Computed values

We ran r2SCAN+SOC on the platinum tin oxide PtSnO4 (space group I41md) (remark: The undoped crystal's own electrons and holes change the coefficient by 10 μV/K or more up to 10¹⁸ per cm³ at 900 K, and the second set's often at heavier doping and lower temperature too. Those values hang on the gap, and on giving electrons and holes the same relaxation time. r2SCAN usually makes a gap too narrow. HSE06 gives these bands a gap of 2.63 eV) and found that its undoped conductivity over relaxation time (a, 900 K) is 0.0064 ×10¹⁸ per Ω m s and its undoped conductivity over relaxation time (c, 900 K) is 0.0037 ×10¹⁸ per Ω m s.
When intermetallic Li8Pb3 (space group R-3m) is calculated with r2SCAN+SOC (remark: The undoped crystal's own electrons and holes change the coefficient by 10 μV/K or more up to 10²⁰ per cm³ at 300 K, up to 10²¹ at 600 K and up to 10²¹ at 900 K, and the second set's often at heavier doping and lower temperature too. Those values hang on the overlap, and on giving electrons and holes the same relaxation time. r2SCAN can close a real gap. HSE06 gives these bands no gap), the undoped conductivity over relaxation time (a, 300 K) is 360 ×10¹⁸ per Ω m s, the undoped conductivity over relaxation time (a, 600 K) is 360 ×10¹⁸ per Ω m s, the undoped conductivity over relaxation time (a, 900 K) is 360 ×10¹⁸ per Ω m s, the undoped conductivity over relaxation time (c, 300 K) is 140 ×10¹⁸ per Ω m s, the undoped conductivity over relaxation time (c, 600 K) is 150 ×10¹⁸ per Ω m s and the undoped conductivity over relaxation time (c, 900 K) is 150 ×10¹⁸ per Ω m s.